Computed values

| compound | symmetry | system | method | result | experiment |
|---|---|---|---|---|---|
| intermetallic W5Au | Cmmm, No. 65 | - | EAM (force field) | shear modulus (Hill average) 115.3 GPa; Young's modulus (Hill average) 302.4 GPa; Poisson's ratio (Hill average) 0.311; longitudinal speed of sound in a polycrystal 4.737 km/s; transverse speed of sound in a polycrystal 2.481 km/s; elastic Debye temperature 324.6 K | - |
| intermetallic HfTaCd | P4/nmm, No. 129 | on the lattice of HfTaAg | LDA | density of states within about 0.2 eV of the Fermi level 0.652 states/eV per atom | - |
| zircon-type GdAsO4 | - | - | r2SCAN | lowest optical phonon at the zone centre (negative if imaginary) 89.14 cm⁻¹ | - |
| gamma TiAl | - | - | r2SCAN | density of states within about 0.2 eV of the Fermi level 0.786 states/eV per atom; mean Fermi velocity 4.117 10⁵ m/s; shear modulus (Hill average) 77.93 GPa; Young's modulus (Hill average) 192.7 GPa; elastic constant C11 213.7 GPa; elastic constant C12 62.67 GPa | TiAl (γ, P4/mmm): shear modulus = 75.7 GPa (298 K), Young's modulus = 175 GPa |
| ordered W0.5Mo0.5O3 | R3m, No. 160 | +2% uniaxial strain along [0001] | mBEEF | volume 14.3 Å³/atom | - |
| Cd5S2SeTe2 | C2/m | - | MACE-MPA-0 (machine-learned potential) | shear modulus (Hill average) 18.40 GPa; Young's modulus (Hill average) 47.95 GPa; Poisson's ratio (Hill average) 0.303; longitudinal speed of sound in a polycrystal 3.186 km/s; transverse speed of sound in a polycrystal 1.693 km/s; elastic Debye temperature 193.0 K | - |
| cesium lithium indium chloride (Cs2LiInCl6) | Fm-3m, No. 225 | at 1 GPa | HSE12s | calculated band gap 4.59 eV | - |
| ordered In0.75Al0.25P0.5As0.5 | Pmm2, No. 25 | - | PET-MAD-S 1.6 (machine-learned potential) | formation energy -0.44 eV/atom | - |